According to rev-vdW-DF2//r2SCAN+rVV10, the reaction HfCl4 → HfCl3* + Cl* at a full inhibitor layer of 1,3-diisopropylimidazol-2-ylidene (bound by IiPr → C9H15N2* + ½ H2; 1.9 per nm²) on clean Ru(0001) (surface cell area 1.57 nm²) (remark: not checked against measurements; the inhibitors move aside, over an unknown barrier) has a reaction energy from the separated reactants to the adsorbed products of -0.46 eV.
According to transition-state theory on rev-vdW-DF2//r2SCAN+rVV10, the reaction MoO2Cl2 → MoO2Cl2* (between the inhibitors) at a full inhibitor layer of isopropanol (bound by iPrOH → C3H7O* + ½ H2; 5.0 per nm²), less one molecule per cell, on pristine (100) surface of TiN (supercell area 1.78 nm², p_gas = 10 Pa) (remark: not checked against measurements; a lower path may exist; from a constrained structure, not a true saddle; the top may be a constrained point on the way into the layer; with estimated vibrations) has an Arrhenius activation energy referenced to the adsorbed state at 400 °C of 0.60 eV, a log10[k(400 °C)/s⁻¹] for the adsorbed precursor state reacting of 10.3, a lg(k_rev/s⁻¹), T = 400 °C of -5.3 and a log10 of the reactive sticking probability at 400 °C of -0.4.
At the HSE06-D3(BJ)//r2SCAN+rVV10 level, (cyclopentadienyl)tris(dimethylamido)hafnium adsorbed on a full inhibitor layer of 1-hexyne (bound by BuCCH + OH* → C6H9* + H2O; 5.0 per nm²), less one molecule per cell, on amorphous HfO2 with 6.7 OH per nm² (1.19 nm² cell) (remark: not checked against measurements; one patch of a glass that a learned potential made) shows a molecular adsorption energy (negative if bound) of -0.83 eV.
According to HSE06-D3(BJ)//r2SCAN+rVV10, the reaction O-H* + Ru(EtCp)2 → O-Ru(EtCp)* + EtCpH (Ru(EtCp)2 = bis(ethylcyclopentadienyl)ruthenium) at a full inhibitor layer of aniline (bound by aniline + OH* → C6H6N* + H2O; 4.9 per nm²), less one molecule per cell, on hydroxylated wurtzite ZnO(0001), with 5.6 bridging OH per nm² (1.44 nm² cell) (remark: not checked against measurements; from a constrained structure, not a true saddle; the polar slab has an unscreened field) has an energy of the transition state with respect to the separated reactants of 5.60 eV, an activation barrier relative to the adsorbed state of 6.36 eV and an ETS(inhibited) − ETS(uninhibited), each at its best site of 4.63 eV.
At the r2SCAN+rVV10 level, the reaction Ru(C5H5)(CO)2* + H2 → RuH(C5H5)(CO)2* + H* (with that H on an atom that held the fragment) on amorphous TiO2 (4.1 OH nm⁻²) after the ligand exchange O-H* + RuCpEt(CO)2 → O-Ru(C5H5)(CO)2* + C2H6 (surface cell area 1.46 nm²) (remark: not checked against measurements; one patch of a glass that a learned potential made) shows an activation barrier relative to the adsorbed state of 1.31 eV and an energy of the transition state with respect to the separated reactants of 1.22 eV.
At the r2SCAN+rVV10 level, H2 adsorbed on a full inhibitor layer of 1-octanethiol (bound by OctSH + OH* → C8H17S* + H2O; 4.5 per nm²) on amorphous Al2O3 with 7.2 OH/nm² (surface cell area 1.11 nm²) (remark: one patch of a glass that a learned potential made; the slab has a lower form) shows a minimum distance between hydrogen atoms of the molecule and surface hydrogen atoms of 2.18 angstrom and a net Bader charge of the adsorbed molecule of -0.01 e.
According to HSE06-D3(BJ)//r2SCAN+rVV10, the reaction C2H3O2* + N2H4 → AcOH + NHNH2* at a full inhibitor layer of acetic acid (bound by AcOH + OH* → C2H3O2* + H2O; 0.7 per nm²) on SiOCH, modeled as methylated amorphous SiO2 with 2.8 Si-CH3 and 1.4 OH per nm² (surface cell area 1.45 nm²) (remark: r2SCAN+rVV10 missed its lab check on layers' densities and losses; a higher saddle may lie on the way; one patch of a glass that a learned potential made; the slab may have a lower form) has an activation barrier relative to the adsorbed state of 0.82 eV and an energy of the transition state with respect to the separated reactants of 0.30 eV.
At the transition-state theory on r2SCAN+rVV10 level, the reaction Mo(NMe2)3* + H2 → MoH(NMe2)2* + HNMe2 on β-Si3N4(0001) with 6.0 OH and 6.0 NH per nm², carrying the product of O-H* + Mo(NMe2)4 → O-Mo(NMe2)3* + HNMe2 (1.50 nm² cell, gas at 10 Pa) (remark: not checked against measurements; a bond of the adsorbed molecule is much longer than in the gas; the precursor's own reaction is doubtful; the slab has a lower form) shows a common logarithm of the net per-site reaction rate in s⁻¹ at 150 °C, competition from other reactions ignored of -10.5, a common logarithm of the net per-site reaction rate in s⁻¹ at 250 °C, competition from other reactions ignored of -8.0, a common logarithm of the net per-site reaction rate in s⁻¹ at 350 °C, competition from other reactions ignored of -6.3 and a common logarithm of the net per-site reaction rate in s⁻¹ at 450 °C, competition from other reactions ignored of -5.1.
At the r2SCAN+rVV10 level, tricarbonyl(trimethylenemethane)ruthenium adsorbed on a full inhibitor layer of pyridine (bound by pyridine → C5H4N* + H*; 2.0 per nm²) on amorphous MoO3 with 4.1 OH/nm² (model of the native oxide on Mo) (surface cell area 1.46 nm²) (remark: a structure isn't fully relaxed; one patch of a glass that a learned potential made) shows a shortest adsorbate–surface C–H distance (C of the adsorbate, H of the surface) of 2.31 angstrom, a precursor Ru height above the top non-hydrogen atom of the undisturbed layer of 0.0 angstrom and a net Bader charge of the adsorbed molecule of 0.01 e.
According to transition-state theory on r2SCAN+rVV10, the reaction Ru(tmm)(CO)3 → Ru(tmm)(CO)2* + CO* (Ru(tmm)(CO)3 = tricarbonyl(trimethylenemethane)ruthenium) at a full inhibitor layer of octylphosphonic acid (bound by OctPO3H2 → PC8H18O3* + ½ H2; 5.4 per nm²), less one molecule per cell, on clean Cu(111) (supercell area 1.48 nm², p_gas = 10 Pa) (remark: not checked against measurements; a structure isn't fully relaxed; a surface atom is drawn up, over an unknown barrier; from a constrained structure, not a true saddle; the final products' energy is unknown; the inhibitors move aside, over an unknown barrier; the reference layer relaxed to a lower form; with estimated vibrations) has a common logarithm of the net per-site reaction rate in s⁻¹ at 150 °C, competition from other reactions ignored of -44.1, a common logarithm of the net per-site reaction rate in s⁻¹ at 250 °C, competition from other reactions ignored of -35.9 and a common logarithm of the net per-site reaction rate in s⁻¹ at 350 °C, competition from other reactions ignored of -30.3.
According to transition-state theory on rev-vdW-DF2//r2SCAN+rVV10, the reaction O-H* + Mo(MeCp)(CO)2(NO) → O-Mo(CO)2(NO)* + MeCpH (Mo(MeCp)(CO)2(NO) = dicarbonyl(methylcyclopentadienyl)(nitrosyl)molybdenum) on amorphous Ta2O5 with 4.7 OH/nm² (supercell area 1.27 nm², p_gas = 10 Pa) (remark: this method missed its lab check on sticking probabilities; an upper limit; one patch of a glass that a learned potential made; the slab has a lower form) has a common logarithm of the net per-site reaction rate in s⁻¹ at 150 °C, competition from other reactions ignored of -2.6, a common logarithm of the net per-site reaction rate in s⁻¹ at 250 °C, competition from other reactions ignored of -2.5, a common logarithm of the net per-site reaction rate in s⁻¹ at 350 °C, competition from other reactions ignored of -2.4 and a common logarithm of the net per-site reaction rate in s⁻¹ at 450 °C, competition from other reactions ignored of -2.3.
At the transition-state theory on r2SCAN+rVV10 level, the reaction Ru(EtCp)2 → C14H17Ru* + H* (by C-H scission, on the surface's metal atoms; Ru(EtCp)2 = bis(ethylcyclopentadienyl)ruthenium) at a full inhibitor layer of aniline (bound by aniline → C6H6N* + ½ H2; 3.5 per nm²), less one molecule per cell, on W(110) + (2×1)-O(3-fold hollow) at θ = 1/2 (supercell area 1.70 nm², p_gas = 10 Pa) (remark: not checked against measurements; assumes that the H is carried off; with estimated vibrations) shows a common logarithm of the net per-site reaction rate in s⁻¹ at 150 °C, competition from other reactions ignored of -1.7, a common logarithm of the net per-site reaction rate in s⁻¹ at 250 °C, competition from other reactions ignored of -1.5 and a common logarithm of the net per-site reaction rate in s⁻¹ at 350 °C, competition from other reactions ignored of -1.4.
According to r2SCAN+rVV10, tetrakis(dimethylamido)hafnium adsorbed on bare c-TaN(100) (distorted) (surface cell area 1.54 nm²) (remark: a structure isn't fully relaxed; includes a rearrangement of the surface; the ideal slab's distortion is peculiar to this cell) has a shortest adsorbate–surface Hf–N distance (Hf of the adsorbate, N of the surface) of 2.03 angstrom, a shortest adsorbate–surface N–Ta distance (N of the adsorbate, Ta of the surface) of 2.22 angstrom, a maximum adsorption-induced Hf–N bond stretching in the molecule of 14 % and a net Bader charge of the adsorbed molecule of -0.27 e.
At the transition-state theory on rev-vdW-DF2//r2SCAN+rVV10 level, the reaction Mo(CO)6 → Mo(CO)5* + CO* at a full inhibitor layer of pyridine (bound by pyridine → C5H4N* + ½ H2; 4.6 per nm²), less one molecule per cell, on clean Mo(110) (supercell area 1.54 nm², p_gas = 10 Pa) (remark: not checked against measurements; from a constrained structure, not a true saddle; the rate leaves out the wait in a deeper state, so may be far too fast; the top may be a constrained point on the way into the layer; with estimated vibrations) shows a common logarithm of the net per-site reaction rate in s⁻¹ at 150 °C, competition from other reactions ignored of -1.0, a common logarithm of the net per-site reaction rate in s⁻¹ at 250 °C, competition from other reactions ignored of -1.4 and a common logarithm of the net per-site reaction rate in s⁻¹ at 350 °C, competition from other reactions ignored of -1.7.
According to r2SCAN+rVV10, the reaction Si-H* + Hf(MeCp)2Me(OMe) → Si-Hf(MeCp)2(OMe)* + CH4 (Hf(MeCp)2Me(OMe) = methoxo(methyl)bis(methylcyclopentadienyl)hafnium) on 4H-SiC(0001):H (one Si–H bond per topmost Si) (surface cell area 0.98 nm²) (remark: this method missed its lab check on barriers; a lower path may exist; on the hexagonally stacked one of this polytype's two terraces) has an activation barrier relative to the adsorbed state of 2.31 eV and an energy of the transition state with respect to the separated reactants of 1.70 eV.
At the transition-state theory on rev-vdW-DF2//r2SCAN+rVV10 (no better than guessing on published processes) level, the initial uptake of bis(acetylacetonato)dioxomolybdenum with no inhibitor on bare Mo(110) vs. hydroxylated m-ZrO2(-111), σ(μ-OH) = 4.5 nm⁻² (precursor partial pressure 10 Pa) (remark: this method missed its lab check on sticking probabilities; first steps on ideal surfaces, not a film's selectivity; this approach missed its lab check on selectivity; uptake on Mo(110) may be too high) shows a log10 of the uptake selectivity for Mo(110) over ZrO2 (ratio of rates) at 150 °C of 0.0, a log10 of the uptake selectivity for Mo(110) over ZrO2 (ratio of rates) at 250 °C of 0.1 and a log10 of the uptake selectivity for Mo(110) over ZrO2 (ratio of rates) at 350 °C of 0.6.
According to transition-state theory on optB88-vdW//r2SCAN+rVV10, the reaction CoCp(CO)2 → Co(CO)2* + C5H5* (CoCp(CO)2 = dicarbonyl(cyclopentadienyl)cobalt) at a full inhibitor layer of butanethiol (bound by BuSH → C4H9S* + ½ H2; 6.1 per nm²) on clean Co(0001) (supercell area 1.47 nm², p_gas = 10 Pa) (remark: not checked against measurements; from a constrained structure, not a true saddle; the inhibitors move aside, over an unknown barrier; the top may be a constrained point on the way into the layer; with estimated vibrations) has an Arrhenius activation energy referenced to the adsorbed state at 250 °C of 4.14 eV, a log10[k(250 °C)/s⁻¹] for the adsorbed precursor state reacting of -27.9 and a log10 of the reactive sticking probability at 250 °C of -41.6.
According to r2SCAN+rVV10, the reaction Hf(NMe2)4 → Hf(NMe2)3* + NMe2* (Hf(NMe2)4 = tetrakis(dimethylamido)hafnium) at a full inhibitor layer of aniline (bound by aniline → C6H6N* + H*; 3.6 per nm²), less one molecule per cell, on pristine Si–Co–Si trilayer-terminated CoSi2(111) (surface cell area 1.10 nm²) (remark: not checked against measurements) has a reaction energy from the separated reactants to the adsorbed products of 1.11 eV.
At the transition-state theory on r2SCAN+rVV10 level, MoCl5 adsorbed on a full inhibitor layer of butanethiol (bound by BuSH → C4H9S* + ½ H2; 5.4 per nm²) on clean Pt(111) (supercell area 1.67 nm², p_gas = 10 Pa) (remark: not checked against measurements; each molecule is taken to wait as the bound ion; the adsorbed precursor is ionized, so this holds only at about one per cell; with estimated vibrations) shows a log10 of the equilibrium site occupancy (fraction of sites) by the intact molecule at 400 °C, neglecting reactions of -3.1.
At the transition-state theory on HSE06-D3(BJ)//r2SCAN+rVV10 level, the reaction Ge-H* + MoCl5 → Ge-Cl* + MoHCl4 on H/Ge(100)-(2×1) at one H per dimer atom (supercell area 1.28 nm², p_gas = 10 Pa) (remark: r2SCAN+rVV10 missed its lab check on sticking probabilities; a lower path may exist; an electron probably moves on adsorption; its electronic state is in doubt; with estimated vibrations) shows a common logarithm of the net per-site reaction rate in s⁻¹ at 150 °C, competition from other reactions ignored of 4.1, a common logarithm of the net per-site reaction rate in s⁻¹ at 250 °C, competition from other reactions ignored of 3.7, a common logarithm of the net per-site reaction rate in s⁻¹ at 350 °C, competition from other reactions ignored of 3.1 and a common logarithm of the net per-site reaction rate in s⁻¹ at 450 °C, competition from other reactions ignored of 2.6.
At the transition-state theory on rev-vdW-DF2//r2SCAN+rVV10 level, the reaction MoCl5 → MoCl4* + Cl* at a full inhibitor layer of ethanol (bound by EtOH + OH* → C2H5O* + H2O; 3.4 per nm²) on amorphous WO3 with 4.1 OH per nm² (a model of tungsten's native oxide) (1.46 nm² cell, gas at 10 Pa) (remark: not checked against measurements; one patch of a glass that a learned potential made; with estimated vibrations) shows a log10[k(400 °C)/s⁻¹] for the adsorbed precursor state reacting of 11.7.
According to transition-state theory on r2SCAN+rVV10 (no better than guessing on published processes), the initial uptake of RuO4 with no inhibitor on bare ruthenium (0001) substrate compared with GaN(0001) whose uppermost Ga sites are 75% OH-capped and 25% H2O-capped (precursor partial pressure 10 Pa) (remark: this method missed its lab check on sticking probabilities; first steps on ideal surfaces, not a film's selectivity; the limits are for a further step that takes 1 s or no time; the slab has a lower form; this approach missed its lab check on selectivity; uptake on GaN is rough; uptake on Ru(0001) may be too high) has a lower bound on the orders of magnitude by which uptake is faster on Ru(0001) than on GaN at 150 °C of 11.2, a lower bound on the orders of magnitude by which uptake is faster on Ru(0001) than on GaN at 250 °C of 10.0, a lower bound on the orders of magnitude by which uptake is faster on Ru(0001) than on GaN at 350 °C of 9.1, an upper end of the range of log10(rate on Ru(0001) / rate on GaN) for uptake at 150 °C of 21.4, an upper end of the range of log10(rate on Ru(0001) / rate on GaN) for uptake at 250 °C of 20.6 and an upper end of the range of log10(rate on Ru(0001) / rate on GaN) for uptake at 350 °C of 20.0.
According to transition-state theory on optB88-vdW//r2SCAN+rVV10, the reaction Ru(chd)(C6H5)* + H2 → Ru(C6H5)(H2)* + chd (with the co-reactant's H-H bond parted) on Cu2O(100) with 5.6 bridging OH per nm² (a model of copper's native oxide), carrying the product of Ru(C6H6)(chd) → C12H13Ru* + H* (by C-H scission, and then H2O leaves to the gas, taking the surface's OH with it) (1.43 nm² cell, gas at 10 Pa) (remark: not checked against measurements; a higher saddle may lie on the way; a lower path may exist; an unconfirmed saddle; the precursor's own reaction is doubtful; the saddle may be that of another motion; with estimated vibrations) has a common logarithm of the net per-site reaction rate in s⁻¹ at 150 °C, competition from other reactions ignored of -9.1, a common logarithm of the net per-site reaction rate in s⁻¹ at 250 °C, competition from other reactions ignored of -6.6, a common logarithm of the net per-site reaction rate in s⁻¹ at 350 °C, competition from other reactions ignored of -4.9 and a common logarithm of the net per-site reaction rate in s⁻¹ at 450 °C, competition from other reactions ignored of -3.7.